DFT results

## MFM capacitor at 0 V (ferroelectric: Pca21 HfO2 (111), both electrodes: Pd (111)), 6 cation planes thick, fcc Pd strained to fit the film, abrupt single-domain model, polarization counted from cubic fluorite
RPBE on r2SCAN+rVV10 geometries results
remark: not checked against measurements
internal electric field along the film normal (positive along the polarization): -1.1 MV/cm

## a shorted capacitor of polar (Pca21) Hf0.5Zr0.5O2 (001) on Ti-ended TiN(111) and under W(110), 8 cation planes thick, ordered alloy, rock-salt TiN and bcc W strained to fit the film, abrupt single-domain model, polarization counted from cubic fluorite, polarized away from the top interface
RPBE on r2SCAN+rVV10 geometries results
remark: not checked against measurements; the film became distorted at an interface
internal electric field along the film normal (positive along the polarization): -5.3 MV/cm

## IrAl/Ga0.67Sc0.33N/IrAl stack in short circuit ((0001)-oriented wurtzite film, Ir-terminated (001) electrodes), 8 cation planes thick, ordered alloy with zigzag chains of the rarer cation, CsCl-type IrAl strained to fit the film, abrupt single-domain model
RPBE on r2SCAN+rVV10 geometries results
remark: not checked against measurements
internal electric field along the film normal (positive along the polarization): -1.0 MV/cm

## shorted capacitor of polar (Pca21) Hf0.5Zr0.5O2 (001) on Ti-ended TiN(111) and under Pd(111), 8 cation planes thick, ordered alloy, rock-salt TiN and fcc Pd strained to fit the film, abrupt single-domain model, polarization counted from cubic fluorite, polarized toward the top interface
RPBE on r2SCAN+rVV10 geometries results
remark: not checked against measurements; the top electrode is strained by up to 5.4%
internal electric field along the film normal (positive along the polarization): 11.8 MV/cm